Calculated properties

Formula, Space group, Case, Functional, Remark, Formation energy relative to that of another arrangement of the same pair [eV], ΔEf relative to the most stable C site (Ca-rich limit set by E_f = 0 for a native defect) [eV], ΔEf relative to the most stable C site (Si-rich limit set by E_f = 0 for a native defect) [eV], ΔEf relative to the most stable C site (midpoint chemical potentials) [eV]
CaSi, Cmcm, "interstitial C next to a vacancy of Ca, in a hole beside the vacant site", RPBE, not checked against measurements, -0.46, 3.10, 0.15, 1.26